DFT-r2SCAN predicts that a neutral native Se interstitial in SnGe7Se7Te in #25 (32-atom cell, from the pure elements) has an E_f of 1.86 eV.
DFT-PBEsol gives a neutral Se antisite on the Te site (site 1 of 3) in ordered PbSe0.25Te0.75 in #6 (32-atom cell, from the pure elements) an E_f of -0.16 eV.
DFT (LDA) gives Al substituting for Ga (5-fold site) in Ca2Pt4AgGa3 in P-4m2 (1 in 12) a density of states within about 0.4 eV of the Fermi energy of 0.367 states/eV per atom.
DFT-PBEsol gives Ni incorporated on the Si sublattice in α-Co2Si (1 in 8) a density of states within about 0.4 eV of the Fermi energy of 1.076 states/eV per atom, a near-EF spin polarization of -20.07 %, a total spin moment per cell of 8.869 μB and a maximum local spin moment of 0.932 μB.
DFT-PBEsol predicts that the (10-10) surface of Sc6AgTe2 in P-62m (13.5 Å film) has an E_vac − EF of 3.51 eV.
DFT-r2SCAN predicts that a neutral In vacancy in Sc3In3Al2N8 in P3m1 (32-atom cell) has a total spin moment per cell of 3 μB and a maximum local spin moment of 0.650 μB.
DFT-PBEsol predicts that Au substituting for Al in wurtzite AlN in P63mc (1 in 36) has a total spin moment per cell of 2 μB and a maximum local spin moment of 0.482 μB.
DFT-PBEsol predicts that a film with its surfaces parallel to the (001) planes of NaP (about 10 Å thick, with Cs for the outermost Na) has an E_vac − E_VBM of 1.35 eV.
TASK predicts that Sc2InN3 in Cmcm has a calculated band gap of 1.56 eV.
DFT-HSE06 predicts that the (110) face of Co4PtAl5 in #123 (5.9 Å film) (remark: doubtful: it includes the strain energy of another functional's geometry) has a surface energy per unit area of 1.47 J/m^2.
vdW-DF-cx predicts that CaCoCuGe2 in #119 has a density of states within about 0.4 eV of the Fermi energy of 0.686 states/eV per atom, a near-EF spin polarization of -9.56 % and a maximum local spin moment of 0.348 μB.
DFT-r2SCAN predicts that the (001) surface of cotunnite PbCl2 in Pnma (19.9 Å film) has an electron affinity χ of 4.08 eV.
HSEsol predicts that a neutral Pd-on-Nb antisite (next to 9 Nb and 5 Pd) in Nb5Pd2 in I4/mmm (35-atom cell) has a density of states within about 0.4 eV of the Fermi energy of 0.734 states/eV per atom.
DFT (LDA) predicts that MgCuAgGeO4 in #82 (remark: doubtful: the cell and its end members may not have kept one structure) has an enthalpy of mixing ΔH_mix from the I-4 end members MgAg2GeO4 and MgCu2GeO4 of 7.796 meV per atom.
PBEsol+DMFT gives Zn substituting for C in CuBC4N4 in P-43m (1 in 16) a largest local d moment surviving at long times in the paramagnet of 0.007 μB and a largest instantaneous d-shell moment m_inst of 0.239 μB.
r²SCAN+D4 predicts that C incorporated on the N sublattice in Ga4NP2As in #8 (1 in 4) has a substitution energy E_sub of 1.87 eV.